Simulation summary

When the aqueous cleavage of the Si-O bond of Si(OH)3-OSi(OH)3 (a cluster model of SiO2) by H3PO4 (6 further explicit waters, etchant at 1 mol/L, an alternative to the lowest path found, associative path) is calculated with ωB97M-V/C-PCM//B3LYP-D4 (remark: this method missed its lab check), the maximum Gibbs energy rise from the reactants or any minimum to a later transition state at 25 °C is 78.7 kJ mol⁻¹. We ran ωB97M-V/SMD//B3LYP-D4 on the cleavage of the Si–Ge bond by aqueous HF$_{2}$⁻ in the Si(GeH$_{3}$)(OH)$_{2}$-GeH$_{3}$ cluster model of SiGe (6 further explicit waters, etchant at 1 mol/L, associative path) (remark: this method missed its lab check; ωB97M-V's barriers for Ge and SiGe are far above those from measured etch rates) and found that its maximum Gibbs energy rise from the reactants or any minimum to a later transition state at 25 °C is 49.1 kJ mol⁻¹, its log10 of the pseudo-first-order Eyring rate constant per bond in s⁻¹ at 25 °C and 1 mol/L etchant is 4.2 and its log_10 of the per-bond second-order Eyring rate constant (M⁻¹ s⁻¹) at 25 °C in the dilute limit is 4.2. When the cleavage of the Si–N bond in the silicon nitride model cluster Si(NH$_{2}$)(OH)$_{2}$-N(SiH$_{3}$)$_{2}$ by aqueous OH⁻ in the presence of N(CH$_{3}$)$_{4}$⁺ (3 further explicit waters, etchant at 1 mol/L, its parts already together, associative path) is calculated with PBE0-D3(BJ)/SMD//B3LYP-D4 (remark: this method missed its lab check; ωB97M-V's Si-N barriers are far below those from measured etch rates), the maximum Gibbs energy rise from the reactants or any minimum to a later transition state at 25 °C is 65.5 kJ mol⁻¹ and the log₁₀(k$_{TST}$/s⁻¹) per bond (25 °C, [preassociated etchant] = 1 M) is 1.3. We ran ωB97M-V/SMD//B3LYP-D4 on Si–N bond cleavage in the silicon nitride cluster model Si(NH$_{2}$)(OH)$_{2}$-NH$_{2}$ by two HF molecules in aqueous solution (3 further explicit waters, etchant at 1 mol/L, its parts already together, an alternative to the lowest path found, associative path) (remark: this method missed its lab check; ωB97M-V's Si-N barriers are far below those from measured etch rates) and found that its maximum Gibbs energy rise from the reactants or any minimum to a later transition state at 25 °C is 47.1 kJ mol⁻¹. When Si-Si bond cleavage in SiH$_{2}$(NH$_{2}$)-SiH$_{3}$ by HF$_{2}$⁻ in aqueous solution (Si-rich SiN_x cluster model) (3 further explicit waters, etchant at 1 mol/L, associative path) is calculated with PBE0-D3(BJ)/SMD//B3LYP-D4 (remark: this method missed its lab check), the maximum Gibbs energy rise from the reactants or any minimum to a later transition state at 25 °C is 44.7 kJ mol⁻¹ and the log10 of the pseudo-first-order Eyring rate constant per bond in s⁻¹ at 25 °C and 1 mol/L etchant is 5.0. When Zr-N scission by OH⁻ at an oxidized Zr nitride surface (aqueous, cluster model ZrF$_{3}$-NH$_{2}$) (3 further explicit waters, etchant at 1 mol/L, hydrolysis) is calculated with ωB97M-V/SMD//B3LYP-D4 (remark: this method missed its lab check; the metal has fewer neighbors than in many solids, so may react far more easily than its film; the metal may hold too few waters; ωB97M-V's barriers on metals are below measured ones), the maximum Gibbs energy rise from the reactants or any minimum to a later transition state at 25 °C is 47.7 kJ mol⁻¹ and the log10 of the pseudo-first-order Eyring rate constant per bond in s⁻¹ at 25 °C and 1 mol/L etchant is 4.4. When the aqueous cleavage of the Si-O bond of SiF-O at a corner of the cube Si8O12, whose other corners bear H (a cluster model of SiO2) by F⁻ (3 further explicit waters, etchant at 1 mol/L, associative path) is calculated with LC-ωPBE-D3(BJ)/SMD//B3LYP-D4 (remark: this method missed its lab check), the maximum Gibbs energy rise from the reactants or any minimum to a later transition state at 25 °C is 78.7 kJ mol⁻¹ and the log10 of the pseudo-first-order Eyring rate constant per bond in s⁻¹ at 25 °C and 1 mol/L etchant is -1.0. When NH$_{2}$O⁻ attack on Si(SiH$_{3}$)$_{2}$F-H (a cluster representing silicon) with Si–H cleavage in water (3 further explicit waters, etchant at 1 mol/L, an alternative to the lowest path found, associative path) is calculated with LC-ωPBE-D3(BJ)/SMD//B3LYP-D4 (remark: this method missed its lab check; rough, as a constrained structure stands in for a saddle), the maximum Gibbs energy rise from the reactants or any minimum to a later transition state at 25 °C is 85.3 kJ mol⁻¹. We ran LC-ωPBE-D3(BJ)/SMD//B3LYP-D4 on SiH(SiH$_{3}$)$_{2}$-H + HF (Si-H cleavage in water, Si cluster model) (4 further explicit waters, etchant at 1 mol/L, associative path) (remark: this method missed its lab check) and found that its maximum Gibbs energy rise from the reactants or any minimum to a later transition state at 25 °C is 89.4 kJ mol⁻¹ and its log10 of the pseudo-first-order Eyring rate constant per bond in s⁻¹ at 25 °C and 1 mol/L etchant is -2.9. When the aqueous oxidation of the Si-H bond of SiH2(GeH3)-H (a cluster model of SiGe) by peracetic acid with HF (3 further explicit waters, etchant at 1 mol/L, its parts already together, an alternative to the lowest path found, one-step oxidation) is calculated with ωB97M-V/SMD//B3LYP-D4 (remark: this method missed its lab check), the maximum Gibbs energy rise from the reactants or any minimum to a later transition state at 25 °C is 139.8 kJ mol⁻¹. When the aqueous cleavage of the Sc-N bond of Sc(OH)2(H2O)-NHSc(OH)2(H2O) (a cluster model of ScN) by H3PO4 (3 further explicit waters, etchant at 1 mol/L, a path on which the metal first binds the new group) is calculated with r²SCAN-D4/SMD//B3LYP-D4 (remark: this method missed its lab check; the metal has fewer neighbors than in many solids, so may react far more easily than its film; the metal may hold too few waters; ωB97M-V's barriers on metals are below measured ones; forms with a further bridge, which can be much lower, were left out), the Δ‡G at 25 °C (greatest increase from the reactants or any preceding local minimum, counting those off the path) is 58.2 kJ mol⁻¹ and the log10 of the pseudo-first-order Eyring rate constant per bond in s⁻¹ at 25 °C and 1 mol/L etchant is 2.6. When the aqueous-phase oxidation of SiF$_{3}$-SiH$_{2}$OH (a model cluster for silicon) by HO$_{2}$⁻ at the Si-Si bond (3 further explicit waters, etchant at 1 mol/L, multistep oxidation) is calculated with ωB97M-V/C-PCM//B3LYP-D4 (remark: this method missed its lab check), the Δ‡G at 25 °C (greatest increase from the reactants or any preceding local minimum, counting those off the path) is 67.6 kJ mol⁻¹ and the log10 of the pseudo-first-order Eyring rate constant per bond in s⁻¹ at 25 °C and 1 mol/L etchant is 0.9. We ran ωB97M-V/C-PCM//B3LYP-D4 on Si–N bond cleavage by F⁻ in the silicon nitride cluster model Si(OH)$_{3}$-NHSiH$_{3}$ in aqueous solution (4 further explicit waters, etchant at 1 mol/L, an alternative to the lowest path found, associative path) (remark: this method missed its lab check; ωB97M-V's Si-N barriers are far below those from measured etch rates) and found that its maximum Gibbs energy rise from the reactants or any minimum to a later transition state at 25 °C is 59.0 kJ mol⁻¹. When the cleavage of the Si–O bond by aqueous H$_{2}$PO$_{4}$⁻ in the Si(OSiH$_{3}$)(OH)F-OSiH$_{3}$ cluster model of SiO$_{2}$ (3 further explicit waters, etchant at 1 mol/L, an alternative to the lowest path found, associative path) is calculated with ωB97M-V/C-PCM//B3LYP-D4 (remark: this method missed its lab check), the maximum Gibbs energy rise from the reactants or any minimum to a later transition state at 25 °C is 56.3 kJ mol⁻¹. We ran r²SCAN-D4/SMD//B3LYP-D4 on the cleavage of the Si–Ge bond by aqueous OH⁻ in the SiH$_{2}$F-GeH$_{3}$ cluster model of SiGe (3 further explicit waters, etchant at 1 mol/L, associative path) (remark: this method missed its lab check; rough, as its top isn't a saddle; ωB97M-V's barriers for Ge and SiGe are far above those from measured etch rates) and found that its maximum Gibbs energy rise from the reactants or any minimum to a later transition state at 25 °C is 30.0 kJ mol⁻¹ and its log10 of the pseudo-first-order Eyring rate constant per bond in s⁻¹ at 25 °C and 1 mol/L etchant is 7.5. When the aqueous cleavage of the Si-O bond of SiH(OSiH3)2-OSiH3 (a cluster model of hydrogen silsesquioxane) by HF2⁻ (3 further explicit waters, etchant at 1 mol/L, associative path) is calculated with PBE0-D3(BJ)/SMD//B3LYP-D4 (remark: this method missed its lab check), the maximum Gibbs energy rise from the reactants or any minimum to a later transition state at 25 °C is 56.8 kJ mol⁻¹ and the log10 of the pseudo-first-order Eyring rate constant per bond in s⁻¹ at 25 °C and 1 mol/L etchant is 2.8. We ran LC-ωPBE-D3(BJ)/SMD//B3LYP-D4 on the aqueous cleavage of the Si-H bond of SiH(SiH3)F-H (a cluster model of silicon) by HF2⁻ (3 further explicit waters, etchant at 1 mol/L, associative path) (remark: this method missed its lab check) and found that its maximum Gibbs energy rise from the reactants or any minimum to a later transition state at 25 °C is 57.5 kJ mol⁻¹ and its log10 of the pseudo-first-order Eyring rate constant per bond in s⁻¹ at 25 °C and 1 mol/L etchant is 2.7. When the solution-phase oxidation by HO$_{2}$⁻ of the Ge–Sn linkage in GeF$_{3}$–SnH$_{3}$ (a cluster mimicking GeSn, with water as solvent) (3 further explicit waters, etchant at 1 mol/L, a second alternative to the lowest path found, multistep oxidation) is calculated with LC-ωPBE-D3(BJ)/SMD//B3LYP-D4 (remark: this method missed its lab check; rough, as a constrained structure stands in for a saddle), the maximum Gibbs energy rise from the reactants or any minimum to a later transition state at 25 °C is 106.1 kJ mol⁻¹. When the Hf-O bond of Hf(OH)$_{3}$-OY(OH)$_{2}$(H$_{2}$O) (model cluster of doped or mixed HfO$_{2}$) cleaved in water by H$_{3}$PO$_{4}$ (3 further explicit waters, etchant at 1 mol/L, a path on which the metal first binds the new group) is calculated with LC-ωPBE-D3(BJ)/SMD//B3LYP-D4 (remark: this method missed its lab check; the metal has fewer neighbors than in many solids, so may react far more easily than its film; the metal may hold too few waters; ωB97M-V's barriers on metals are below measured ones; forms with a further bridge, which can be much lower, were left out), the Δ‡G at 25 °C (greatest increase from the reactants or any preceding local minimum, counting those off the path) is 51.4 kJ mol⁻¹ and the log10 of the pseudo-first-order Eyring rate constant per bond in s⁻¹ at 25 °C and 1 mol/L etchant is 3.8. When the cleavage of the Hf–O bond by aqueous HF$_{2}$⁻ in the Hf(OH)F$_{2}$-OHf(OH)$_{3}$ cluster model of HfO$_{2}$ (3 further explicit waters, etchant at 1 mol/L, a path on which the metal first binds the new group) is calculated with r²SCAN-D4/SMD//B3LYP-D4 (remark: this method missed its lab check; the metal has fewer neighbors than in many solids, so may react far more easily than its film; the metal may hold too few waters; ωB97M-V's barriers on metals are below measured ones; forms with a further bridge, which can be much lower, were left out), the maximum Gibbs energy rise from the reactants or any minimum to a later transition state at 25 °C is 56.8 kJ mol⁻¹ and the log10 of the pseudo-first-order Eyring rate constant per bond in s⁻¹ at 25 °C and 1 mol/L etchant is 2.8. When water attack on the Si-O bond of SiF$_{3}$-OH, assisted by H$_{3}$PO$_{4}$, in aqueous solution (3 further explicit waters, etchant at 1 mol/L, associative path) is calculated with r²SCAN-D4/SMD//B3LYP-D4 (remark: this method missed its lab check), the maximum Gibbs energy rise from the reactants or any minimum to a later transition state at 25 °C is 31.3 kJ mol⁻¹ and the log10 of the pseudo-first-order Eyring rate constant per bond in s⁻¹ at 25 °C and 1 mol/L etchant is 7.3. When water attack on Si(SiH$_{3}$)$_{3}$-H (a cluster analogue of silicon) with Si–H bond rupture in aqueous media (6 further explicit waters, in pure water, an alternative to the lowest path found, associative path) is calculated with r²SCAN-D4/SMD//B3LYP-D4 (remark: this method missed its lab check), the maximum Gibbs energy rise from the reactants or any minimum to a later transition state at 25 °C is 130.8 kJ mol⁻¹. When the Si-C bond-breaking step in the wet etch of Si(OH)F$_{2}$-CH$_{3}$ (low-k organosilicate glass cluster model) by aqueous F⁻ with NH$_{4}$⁺ (3 further explicit waters, etchant at 1 mol/L, its parts already together, associative path) is calculated with r²SCAN-D4/SMD//B3LYP-D4 (remark: this method missed its lab check), the maximum Gibbs energy rise from the reactants or any minimum to a later transition state at 25 °C is 134.6 kJ mol⁻¹ and the log₁₀(k$_{TST}$/s⁻¹) per bond (25 °C, [preassociated etchant] = 1 M) is -10.8. When the aqueous cleavage of the W-O bond of WO2(OH)-OWO2OH (a cluster model of WO3) by H3PO4 (no further explicit waters, etchant at 1 mol/L, an alternative to the lowest path found, a path on which the metal first binds the new group) is calculated with PBE0-D3(BJ)/SMD//B3LYP-D4 (remark: this method missed its lab check; the metal has fewer neighbors than in many solids, so may react far more easily than its film; the metal may hold too few waters; ωB97M-V's barriers on metals are below measured ones; forms with a further bridge, which can be much lower, were left out), the maximum Gibbs energy rise from the reactants or any minimum to a later transition state at 25 °C is 33.1 kJ mol⁻¹. We ran LC-ωPBE-D3(BJ)/SMD//B3LYP-D4 on the aqueous cleavage of the Si-Si bond of SiH2-Si on an edge of a ten-atom cage cut from silicon and capped with H, as on a (100) face (a cluster model of silicon) by water (helped by H3PO4) (3 further explicit waters, etchant at 1 mol/L, an alternative to the lowest path found, direct path with no adduct) (remark: this method missed its lab check) and found that its maximum Gibbs energy rise from the reactants or any minimum to a later transition state at 25 °C is 139.9 kJ mol⁻¹. When Ti-N scission by HF$_{2}$⁻ at an oxidized Ti nitride surface (aqueous, cluster model TiF$_{3}$-NH$_{2}$) (3 further explicit waters, etchant at 1 mol/L, a path on which the metal first binds the new group) is calculated with PBE0-D3(BJ)/SMD//B3LYP-D4 (remark: this method missed its lab check; another path, with a much lower barrier, may be taken instead; the metal has fewer neighbors than in many solids, so may react far more easily than its film; the metal may hold too few waters; ωB97M-V's barriers on metals are below measured ones), the maximum Gibbs energy rise from the reactants or any minimum to a later transition state at 25 °C is 45.8 kJ mol⁻¹ and the log10 of the pseudo-first-order Eyring rate constant per bond in s⁻¹ at 25 °C and 1 mol/L etchant is 4.8. When the aqueous oxidation of the Si-Sb bond of SiH2(OH)-SbH2 (a cluster model of antimony-doped silicon) by H2O2 with F⁻ (3 further explicit waters, etchant at 1 mol/L, its parts already together, multistep oxidation) is calculated with PBE0-D3(BJ)/SMD//B3LYP-D4 (remark: this method missed its lab check), the maximum Gibbs energy rise from the reactants or any minimum to a later transition state at 25 °C is 66.4 kJ mol⁻¹ and the log₁₀(k$_{TST}$/s⁻¹) per bond (25 °C, [preassociated etchant] = 1 M) is 1.2.